{"formula": "Pt2STe", "case": "sheet, bilayer, parallel stacking, S over Te", "xc": "RPBE", "remark": "doubtful", "vacuum work function [eV]": 4.4}
{"formula": "TaSTe", "case": "sheet, two layers, turned 180°, S over Te", "xc": "r2SCAN meta-GGA", "remark": "doubtful", "vacuum work function [eV]": 4.2}
{"formula": "tantalum(IV) sulfide (TaS2)", "case": "sheet", "xc": "r2SCAN+rVV10", "vacuum work function [eV]": 5.1}
{"formula": "diindium tritelluride (In2Te3)", "case": "sheet, 2L, θ = 180°, Te atop Te", "xc": "DFT-LDA", "vacuum work function [eV]": 5.5}
{"formula": "C", "case": "sheet, two layers, parallel, C over C", "xc": "rev-vdW-DF2", "remark": "doubtful", "vacuum work function [eV]": 4.4}
{"formula": "ScGe2SbS5", "case": "sheet, bilayer, 0° twist, S atop S", "xc": "r2SCAN+rVV10", "remark": "doubtful", "vacuum work function [eV]": 6.5}
{"formula": "PtClBr", "case": "sheet", "xc": "PBE+D3(BJ)", "remark": "doubtful", "vacuum work function [eV]": 5.2}
{"formula": "GST-124 (GeSb2Te4)", "case": "sheet, bilayer, 0° twist, Te atop Te", "xc": "HSE06 hybrid DFT", "vacuum work function [eV]": 4.1}
{"formula": "PbSrPI", "case": "sheet, 2L, θ = 180°, Pb atop Sr", "xc": "DFT (PBE)", "remark": "doubtful", "vacuum work function [eV]": 6.1}
{"formula": "ferrous iodide (FeI2)", "case": "sheet, bilayer, parallel stacking, I over Fe", "xc": "r2SCAN meta-GGA", "vacuum work function [eV]": 5.0}
{"formula": "ZrSeTe", "case": "sheet, 2L, θ = 180°, Se atop Te", "xc": "LDA+SOC", "vacuum work function [eV]": 5.2}
{"formula": "ZrTiBr2", "case": "sheet, two layers, turned 180°, Br over Ti", "xc": "DFT-LDA", "remark": "doubtful", "vacuum work function [eV]": 4.4}
{"formula": "iridium dioxide (IrO2)", "case": "sheet, 2L, θ = 180°, O atop O", "xc": "rev-vdW-DF2", "vacuum work function [eV]": 6.7}
{"formula": "CrPCl", "case": "sheet, bilayer, parallel stacking, P over Cl", "xc": "rev-vdW-DF2", "remark": "doubtful", "vacuum work function [eV]": 6.4}
{"formula": "Al2CuS4", "case": "sheet", "xc": "PBE+D3", "remark": "doubtful", "vacuum work function [eV]": 6.6}
{"formula": "NbSe2", "case": "sheet", "xc": "PBE+D3(BJ)", "vacuum work function [eV]": 5.5}
{"formula": "HfSeTe", "case": "sheet", "xc": "PBE+D3(BJ)", "vacuum work function [eV]": 4.8}
{"formula": "YCl", "case": "sheet, two layers, turned 180°, Cl over Y", "xc": "vdW-DF2", "vacuum work function [eV]": 5.0}
{"formula": "B2CTe", "case": "sheet, two layers, parallel, B over Te", "xc": "DFT-LDA", "remark": "doubtful", "vacuum work function [eV]": 3.2}
{"formula": "TiSSe", "case": "sheet, 2L, θ = 180°, S atop Se", "xc": "rev-vdW-DF2", "remark": "doubtful", "vacuum work function [eV]": 5.6}
{"formula": "InAuSe2", "case": "sheet", "xc": "r2SCAN+D3(BJ)", "remark": "doubtful", "vacuum work function [eV]": 4.4}
{"formula": "GeSb2S4", "case": "sheet, two layers, turned 180°, S over a deeper S", "xc": "rev-vdW-DF2", "remark": "doubtful", "vacuum work function [eV]": 4.9}
{"formula": "Bi3N4", "case": "sheet, two layers, turned 180°, N over N", "xc": "DFT (PBE)", "vacuum work function [eV]": 6.4}
{"formula": "ferrous bromide (FeBr2)", "case": "sheet, bilayer, 0° twist, Br atop Br", "xc": "DFT (PBE)", "vacuum work function [eV]": 5.1}
{"formula": "titanium(IV) sulfide (TiS2)", "case": "sheet", "xc": "vdW-DF-cx", "vacuum work function [eV]": 5.8}
{"formula": "titanium(IV) selenide (TiSe2)", "case": "sheet", "xc": "PBE+D3(BJ)", "vacuum work function [eV]": 5.3}
{"formula": "InYCl2", "case": "sheet, bilayer, 0° twist, Cl atop Cl", "xc": "PBE+D3(BJ)", "remark": "doubtful", "vacuum work function [eV]": 4.6}
{"formula": "HfSTe", "case": "sheet, two layers, turned 180°, Te over Te", "xc": "DFT-LDA", "remark": "doubtful", "vacuum work function [eV]": 5.0}
{"formula": "SnSTe", "case": "sheet, 2L, θ = 180°, Te atop S", "xc": "r2SCAN+D3(BJ)", "remark": "doubtful", "vacuum work function [eV]": 5.7}
{"formula": "germanium(IV) selenide (GeSe2)", "case": "sheet, bilayer, 0° twist, Se atop Se", "xc": "PBE+D3(BJ)", "vacuum work function [eV]": 5.5}
{"formula": "SnSeTe", "case": "sheet", "xc": "PBE+D3(BJ)", "remark": "doubtful", "vacuum work function [eV]": 5.3}
{"formula": "Ge2P2Te", "case": "sheet, two layers, parallel, P over P", "xc": "PBE+D3(BJ)", "vacuum work function [eV]": 4.9}